Simulation summary

1. acidic Ta–N hydrolysis of TaO(OH)2-NHTaO(OH)2 (oxidized Ta nitride surface cluster) with H3O⁺(aq), 3 further explicit waters, etchant at 1 mol/L, hydrolysis: ωB97M-V/SMD//B3LYP-D4 (remark: this method missed its lab check; includes the metal's uptake of water; the metal may hold too few waters; forms with a further bridge, which can be much lower, were left out) reactant complex (RC) electronic energy relative to infinitely separated reactants -190.6 kJ mol⁻¹, electronic energy of the Ta–N bond-breaking TS with respect to the isolated reactants -141.0 kJ mol⁻¹, electronic energy change from the isolated reactants to the product complex -196.4 kJ mol⁻¹
2. gaseous GeH2(iBu), name: dihydrido(isobutyl)germanium: r²SCAN-D4//ωB97X-D3(BJ) (remark: not checked against measurements) vertical ionization potential 7.91 eV, adiabatic ionisation energy 6.97 eV, vertical electron affinity 0.74 eV, adiabatic electron affinity (AEA) 1.45 eV, vertical detachment energy of the anion 1.95 eV
3. dissociative electron capture by gaseous MnOF to give MnF + O⁻: B2GP-PLYP-D3(BJ)//ωB97X-D3(BJ) (remark: not checked against measurements) thermodynamic threshold energy at 0 K 2.41 eV
4. amorphous mixed oxide of indium, gallium and zinc in the atomic proportions 3:1:2, Zn atom (bonded to 4 O at 1.91 to 2.15 Å), defect-free, quenched sample 6: HSE06 on r²SCAN geometries (remark: such values missed their lab check; a learned potential made the glass) ⁶⁷Zn quadrupolar coupling constant C_Q -25.6 MHz
5. amorphous In-Ga-Zn oxide (In:Ga:Zn = 1:3:6), Ga atom (with a share of the trapped electrons; neighbours O at 1.82, 1.87 and 1.93 Å; nearest metal Ga at 2.34 Å; 4.9 Å from the defect) at interstitial H (charge -1; as a hydroxyl; nearest metals Ga at 2.4 Å, Zn at 2.5 Å, Zn at 2.6 Å, Zn at 2.7 Å and Ga at 2.9 Å): r2SCAN meta-GGA (remark: not checked against measurements; a learned potential made the glass; metals trap two of the electrons, and in HSE06 such forms are almost never as stable as charge +1; includes a lasting rearrangement of the glass; without the cell's charged background, about 0.2 eV higher per unit of positive charge; with the core hole its sign may differ) initial-state Ga 1s core-level shift (CLS) from the mean Ga binding energy in the defect-free film -0.14 eV, initial-state ΔBE(Ga 1s) vs. the same atom without the defect -0.17 eV
6. alpha-Al2O3 in R-3c, Ga on Al's site, net spin 1 μB at charge +1 and 0 μB at charge 0: DD-r²SCAN (remark: such values missed their lab check) vertical transition energy for radiative electron capture, initial charge state +1 7.20 eV, vertical optical ionization energy, hole to the valence band, initial charge state +1 2.95 eV
7. monoclinic ZrO2 in P21/c, interstitial N, charge +3, C1 symmetry: PBEsol at r²SCAN's lattice average N–O bond length over 2 bonds to the defect N 1.275 Å
8. surface step TiBr4* + H* ⟶ TiBr3* + HBr* on C54-type TiSi2(111) terminated by Si: harmonic transition-state theory on r²SCAN+rVV10//rev-vdW-DF2 (remark: the same calculation in rev-vdW-DF2 missed its lab check on barriers) common logarithm of the rate constant of the forward reaction in s⁻¹ per site, at 200 °C and unit coverages 0.1, common logarithm of the rate constant of the forward reaction in s⁻¹ per site, at 300 °C and unit coverages 2.5, common logarithm of the rate constant of the forward reaction in s⁻¹ per site, at 400 °C and unit coverages 4.1, log10 of the reverse rate constant in s⁻¹ at 300 °C, per site at unit coverages 10.2
9. amorphous In-Ga oxide (In:Ga = 1:1), Ga atom (with a share of the trapped electrons; neighbours O at 1.86, 1.87 and 1.94 Å; nearest metal In at 2.53 Å; 2.6 Å from the defect) at interstitial H (charge -1; as a hydroxyl; nearest metals Ga at 2.6 Å, In at 2.6 Å, In at 2.6 Å, In at 2.7 Å and In at 3.2 Å): LAK ΔSCF on r²SCAN geometries (remark: not checked against measurements; a learned potential made the glass; it may ionize in a larger cell; metals trap two of the electrons, and in HSE06 such forms are almost never as stable as charge +1; without the cell's charged background, about 0.2 eV higher per unit of positive charge) Ga 2p XPS binding energy shift vs. the mean over Ga atoms in the defect-free film -0.74 eV
10. wurtzite GaN with 4.17% B on the cation sublattice, (0001) film at 0% biaxial strain, one quasi-random Ga46B2N48 cell, uniform polarization reversal through the layered hexagonal structure: r2SCAN meta-GGA (remark: the same calculation in r2SCAN+rVV10 missed its lab check; real films switch at far lower fields) intrinsic switching field from the maximum slope of the energy path, forward 41.5 MV/cm, E_c (intrinsic, max. path slope, backward) 41.5 MV/cm
11. β-Ga2O3 in C2/m, #12, Cu_Ga defect, charge +1, spin 3/2, on the Ga site with 6 O at a mean 2.00 Å, about Cs symmetry, nucleus: O with 3 Ga at 1.88 to 2.10 Å and 1 Cu at 1.94 Å, 1.94 Å from the atom with the most spin: DD-PBE0 on HSE06 geometries ¹⁷O hyperfine coupling (A_xx + A_yy + A_zz)/3 -20.0 MHz, ¹⁷O anisotropic HFCC A_aniso (A∥ = A_iso + 2A_aniso) -11.8 MHz, ¹⁷O C_Q 2.90 MHz, integrated spin magnetization in the atom's Voronoi volume 0.198 electrons
12. wurtzite CoO(0001) with 5.7 bridging OH per nm² (a model of native cobalt oxide), reaction [C5H7O2]* + HfCl4 → Cl* + [C5H7O2]HfCl3* at a full inhibitor layer of acetylacetone (enol) (bound by Hacac + OH* → C5H7O2* + H2O; 2.8 per nm²), 1.40 nm² cell, gas at 10 Pa: transition-state theory on optB88-vdW//r²SCAN+rVV10 (remark: not checked against measurements; from a constrained structure, not a true saddle; other bonds change too; this method nearly closes the oxide's gap; with estimated vibrations) log10(k_−1/s⁻¹) for the reverse step at 250 °C 1.3
13. 2H-AlN, Mg_Al defect, charge -1, no free-carrier scattering, 1e20 defects/cm³, averaged over directions: HSE06 (partly with r²SCAN force constants) + T-matrix and Boltzmann transport (remark: the same calculation in r2SCAN missed its lab check on dopants that give free carriers; the defect's scattering is probably a little low) lattice thermal conductivity at 300 K with defect scattering from force-constant changes only 265 W/m-K
14. gaseous GeHFCl, name: chlorofluorogermyl radical: ωB97X-D3(BJ) harmonic frequency 1 of 6 (lowest to highest) 190 cm⁻¹, harmonic frequency 2 of 6 (lowest to highest) 438 cm⁻¹, harmonic frequency 3 of 6 (lowest to highest) 620 cm⁻¹, harmonic frequency 4 of 6 (lowest to highest) 662 cm⁻¹, harmonic frequency 5 of 6 (lowest to highest) 703 cm⁻¹, harmonic frequency 6 of 6 (lowest to highest) 2047 cm⁻¹
15. gas-phase reaction cyclo[C(CH3)(SiH3)CHCHCHCH] → cyclo[C(CH2)CHCHCHCH] + SiH4: transition-state theory on CCSD(T)//PBE0-D3(BJ) with Lindemann falloff (remark: the same calculation in ωB97M-V missed its lab check on main-group rates) base-10 logarithm of the reaction rate constant in s⁻¹ at 300 °C in N2 at 100 Pa -14.6
16. Ir3Hf in Pm-3m, #221: r2SCAN meta-GGA (remark: not checked against measurements) Fermi surface area (both spin channels included) 36.2 Å⁻², Fermi velocity averaged over the Fermi surface 6.28 ×10⁵ m/s, DOS at E_F 0.667 states/(eV atom)